DFT results

| compound | symmetry | system | functional | remark | result |
|---|---|---|---|---|---|
| CsMnIrH6 | P3m1 | - | r2SCAN | - | computed minimum vertical gap between the valence and conduction bands 3.19 eV |
| PdPtAl4 | P4/mmm | - | r2SCAN | - | ρ_calc 6.61 g/cm^3; formation energy ΔE_cp relative to the most competing phases 25 meV atom⁻¹; cohesive energy E_c 4.82 eV per atom; Fermi-level density of states 0.37 per eV per atom |
| Ca4HfAs4 | P-43n | - | r2SCAN | - | computed minimum vertical gap between the valence and conduction bands 1.90 eV |
| Na15CaIn4O9F11 | Pm | - | r2SCAN | - | ρ_calc 4.03 g/cm^3 |
| CoSn2Si2 | C2/m | - | r2SCAN | - | magnetic moment per atom 0.00 Bohr magnetons per atom |
| Ca2TaTe4 | Immm | - | r2SCAN | - | atomic volume 30.9 Å³/atom |
| BaCdAlF7 | Cmce | - | r2SCAN | - | computed VBM–CBM gap 5.72 eV |
| Hf6AlP2 | P-6 | - | r2SCAN+rVV10 | - | formation energy per atom -0.86 eV per atom |
| La2MgPtSe5 | P21/c | - | r2SCAN | - | atomic volume 25.9 Å³/atom |
| U3N5 | P-1 | - | r2SCAN | - | atomic volume 14.3 Å³/atom |
| Hf2Zr2Mn6InGa | R-3m | - | r2SCAN | - | G-modulus 75 GPa; tensile modulus 178 GPa |
| CsNi4As7 | R-3 | (0001)-oriented surface, spin polarisation off | r2SCAN | may be polar | surface formation energy 0.07 J m-2 |
| Sr3WCr2MnCu2 | P-3m1 | - | r2SCAN | - | ρ_calc 5.12 g/cm^3; formation energy ΔE_cp relative to the most competing phases 67 meV atom⁻¹; cohesive energy E_c 3.46 eV per atom; Fermi-level density of states 0.34 per eV per atom |
| KFeF4 | Pnma | - | r2SCAN+U | - | maximum spin polarization of the current over all directions 0.00 %; maximal altermagnetic spin-splitting energy 0.00 eV; mean altermagnetic spin-splitting energy ⟨ΔE⟩ 0.000 eV; altermagnetic (AM) stabilisation energy ΔE = min(E_non-AM) − min(E_AM) 0.0 meV per magnetic atom |
| Au2RuO6 | P42/nnm | - | r2SCAN | - | atomic volume 12.8 Å³/atom |
| ScCo5Si2 | P4/mmm | - | PBEsol | - | compression modulus 139 GPa |